| formula | symmetry | theory | D_calc [g cm⁻³] | E_hull (compound itself excluded from the hull) [meV/atom] | crystal binding energy relative to isolated atoms [eV per atom] |
|---|---|---|---|---|---|
| ordered WTe0.5Se0.5S | Cm | r2SCAN+rVV10 | 8.51 | 25 | 5.31 |